Computed values

With r2SCAN solubility by mass action in a pair-diffusion simulation, we obtain for Si wafer with 1×10¹⁸ atoms/cm³ B in the bulk and 1×10²¹ atoms/cm³ P initially in the top 20 nm after a 1250 °C, 0.0054 s drive-in at 0.6× the interstitial level an active surface doping concentration of 32.6 10¹⁹ cm⁻³.